First-principles data

compound & symmetry & system & method & remark & result \\
\hline
amorphous W4N with one W atom replaced by Sn & - & mean of the per-site values & r2SCAN & not checked against measurements; a learned potential made the glass & ΔE_sub, reference: bulk Sn, bulk W 1.05 eV \\
gas-phase dissociative ionization e⁻ + Nb(NtBu)(OH)2 → Nb(NtBu)(OH) + OH⁺ + 2 e⁻ & - & - & r2SCAN-D4//ωB97X-D3(BJ) & not checked against measurements; a ground state's spin is unsure & thermodynamic threshold energy at 0 K 18.27 eV \\
model SiOCH surface (methylated a-SiO2, 2.8 Si-CH3 and 1.4 OH per nm²) bearing O-MoO2Br* formed from O-H* and MoO2Br2 with release of HBr & - & reaction MoO2Br* + H2 → MoHOBr(OH)*, 1.45 nm² supercell & HSE06-D3(BJ)//r2SCAN+rVV10 & not checked against measurements; one patch of a glass that a learned potential made; the slab may have a lower form & energy barrier with respect to the adsorbed state 1.62 eV; TS energy relative to separated reactants 1.55 eV; ΔE, separated reactants → adsorbed products 0.41 eV \\
orthorhombic RhSi & Pnma, no. 62 & W-for-Si substitution (W_Si) & RPBE + defect scattering theory & not checked against measurements; only the initial slope, as a whole at.% may add far less; may not be converged with the cell's size & direction-averaged residual resistivity per atomic percent in the dilute limit 161 μΩ cm per at.% \\
gas-phase reaction TeH(SiMe3) → TeH + SiMe3 & - & - & a collision-limit estimate on ωB97M(2)//PBE0-D3(BJ) & not checked against measurements; spin-orbit coupling is treated only roughly & log₁₀ of the upper-bound high-pressure-limit rate coefficient in s⁻¹ at 200 °C -14.9; log₁₀ of the upper-bound high-pressure-limit rate coefficient in s⁻¹ at 300 °C -9.4; log₁₀ of the upper-bound high-pressure-limit rate coefficient in s⁻¹ at 400 °C -5.5 \\
amorphous mixed oxide of indium, gallium and zinc in the atomic proportions 1:3:6 & - & metal with a share of the trapped electrons at interstitial H (charge -1; with two electrons trapped on metals) & LAK ΔSCF on r2SCAN geometries & not checked against measurements; a learned potential made the glass; some sites may ionize in a larger cell; some sites include a lasting rearrangement of the glass; most sites are probably less stable than at charge +1 & intersite spread in the chemical shift of the In 3d photoelectron binding energy (1σ, restricted to the 11 sites where that atom is In) 0.27 eV; intersite spread in the chemical shift of the Zn 2p photoelectron binding energy (1σ, restricted to the 10 sites where that atom is Zn) 0.48 eV \\
(0001) face of bare ruthenium & - & ordered monolayer of the carboxylic acid C9H18O2 (R-COOH → RCOO* + ½ H2, R = octyl), 5.29 molecules/nm², 1 per cell & rev-vdW-DF2 & this kind of calculation missed its lab check & monolayer thickness (top atom of the uncoated surface to top atom of the molecules, excluding H) 12.2 angstrom \\
OH-terminated amorphous Al2O3 (7.2 OH nm⁻²) & - & reaction O-H* + MoCl5 → O-MoCl4* + HCl at a full inhibitor layer of butyltrihydroxysilane (bound by Si(nBu)(OH)3 + OH* → SiC4H11O3* + H2O; 3.6 per nm²), less one molecule per cell,, 1.11 nm² supercell & HSE06-D3(BJ)//r2SCAN+rVV10 & not checked against measurements; an unconfirmed saddle; one patch of a glass that a learned potential made; the reference layer relaxed to a lower form; the slab has a lower form & TS energy relative to separated reactants -1.21 eV; energy barrier with respect to the adsorbed state 0.18 eV; ΔETS = ETS(with inhibitor) − ETS(without inhibitor), best site on each surface 0.24 eV \\
amorphous In-Ga-Zn oxide (In:Ga:Zn = 5:1:3) & - & In atom (bonded to 6 O; 3.09 Å from the defect) at interstitial H (charge -1; as a hydroxyl; nearest metals Zn at 2.6 Å, In at 2.8 Å, In at 2.9 Å, In at 3.1 Å and In at 3.1 Å) & HSE06 on r2SCAN geometries & such values missed their lab check, which had only other elements; a learned potential made the glass; metals trap two of the electrons, and in HSE06 such forms are almost never as stable as charge +1; includes a lasting rearrangement of the glass & ¹¹⁵In NMR quadrupolar coupling parameter C_Q -294 MHz \\
wurtzite Al0.75Sc0.25N with zirconium substituted on 6.25% of cation sites and a compensating cation-vacancy concentration of 2.08% of cation sites & - & (0001) film, +1% epitaxial strain, one Al32Sc12Zr3N48 SQS supercell, single-domain state & r2SCAN & the same calculation in r2SCAN+rVV10 missed its lab check & clamped-film piezoelectric coefficient d33,f along the film normal 14.11 pm/V \\
cubic NiSi2 & Fm-3m, no. 225 & self-supporting film (orientation (111), thickness 4.97 nm), 48 atomic planes, both surfaces ending in Si 0.78 Å above the adjacent Ni plane as cut & r2SCAN & this method missed its lab check on elements' work functions & electron work function 4.59 eV \\
hexagonal La2O3 & - & Fe-for-La substitution (Fe_La), energetically preferred configuration in each charge state & HSE06 & not checked against measurements & relaxation volume in charge state 0 -2.1 Å3 \\